Calculated properties

At the B3LYP-D4/C-PCM level, the second transition state in the aqueous oxidation of the In-P bond of InCl2(H2O)-PH2 (a cluster model of InP) by H2O2 (3 further explicit waters, etchant at 1 mol/L, multistep oxidation; at this point: In-O forms and H transfer) shows a In-P distance (bond to the leaving group) of 2.630 Å, a magnitude of the imaginary frequency of 277 cm-1, a In-O distance (forming bond) of 2.926 Å and an angle between the forming bond and the bond to the leaving group of 86 degrees.

At the B3LYP-D4/C-PCM level, the first transition state in the aqueous cleavage of the In-P bond of InCl2(H2O)-PH2 (a cluster model of InP) by water (3 further explicit waters, in pure water, hydrolysis; at this point: H transfer) shows a In-P distance (bond to the leaving group) of 2.532 Å and a magnitude of the imaginary frequency of 994 cm-1.

According to B3LYP-D4/C-PCM, the second transition state in the aqueous cleavage of the In-P bond of In(OH)2(H2O)-PH2 (a cluster model of InP) by water (1 further explicit water, in pure water, hydrolysis; at this point: In-P breaks) has a In-P distance (bond to the leaving group) of 3.788 Å and a magnitude of the imaginary frequency of 51 cm-1.

At the B3LYP-D4/C-PCM level, the third saddle point along the reaction path for In–P bond rupture by HF in water-solvated In(OH)2(H2O)-PH2 (cluster model for InP) (3 further explicit waters, etchant at 1 mol/L, a path on which the metal first binds the new group; at this point: In-P breaks) shows a In-P distance (bond to the leaving group) of 3.624 Å and a magnitude of the imaginary frequency of 56 cm-1.

According to B3LYP-D4/C-PCM, the third saddle point along the reaction path for In–P bond rupture by HF in water-solvated InCl2(H2O)-PH2 (cluster model for InP) (3 further explicit waters, etchant at 1 mol/L, a path on which the metal first binds the new group; at this point: In-P breaks) has a In-P distance (bond to the leaving group) of 3.875 Å and a magnitude of the imaginary frequency of 57 cm-1.

At the B3LYP-D4/C-PCM level, TS3 for In–P bond cleavage in In(OH)2(H2O)-PH2 (InP cluster model) by aqueous HF2⁻ (3 further explicit waters, etchant at 1 mol/L, a path on which the metal first binds the new group; at this point: In-P breaks) shows a In-P distance (bond to the leaving group) of 3.668 Å and a magnitude of the imaginary frequency of 39 cm-1.

According to B3LYP-D4/C-PCM, the first intermediate in the aqueous cleavage of the In-P bond of In(OH)2(H2O)-PH2 (a cluster model of InP) by HF (no further explicit waters, etchant at 1 mol/L, a path on which the metal first binds the new group; at this point: with the bond whole and no new group other than water on the metal) has a In-P distance (bond to the leaving group) of 2.612 Å.

According to B3LYP-D4/C-PCM, the intermediate in the aqueous cleavage of the In-P bond of In(OH)2(H2O)-PH2 (a cluster model of InP) by acid hydrolysis with H3O⁺ (3 further explicit waters, etchant at 1 mol/L, hydrolysis; at this point: with the bond whole and no new group other than water on the metal) has a In-P distance (bond to the leaving group) of 2.600 Å.

At the B3LYP-D4/C-PCM level, the first intermediate in the aqueous oxidation of the In-P bond of In(OH)2(H2O)-PH2 (a cluster model of InP) by H2O2 with H3O⁺ (3 further explicit waters, etchant at 1 mol/L, its parts already together, multistep oxidation; at this point: with the bond whole and no new group other than water on the metal after the oxidant has split) shows a In-P distance (bond to the leaving group) of 2.600 Å.

According to B3LYP-D4/C-PCM, the third transition state in the aqueous oxidation of the In-P bond of In(OH)2(H2O)-PH2 (a cluster model of InP) by H2O2 with H3O⁺ (3 further explicit waters, etchant at 1 mol/L, its parts already together, multistep oxidation; at this point: In-O forms) has a In-P distance (bond to the leaving group) of 2.601 Å, a magnitude of the imaginary frequency of 67 cm-1, a In-O distance (forming bond) of 2.866 Å and an angle between the forming bond and the bond to the leaving group of 70 degrees.

At the B3LYP-D4/C-PCM level, the second transition state in the aqueous cleavage of the In-P bond of InCl2(H2O)-PH2 (a cluster model of InP) by acid hydrolysis with H3O⁺ (3 further explicit waters, etchant at 1 mol/L, hydrolysis; at this point: In-P breaks) shows a In-P distance (bond to the leaving group) of 3.817 Å and a magnitude of the imaginary frequency of 46 cm-1.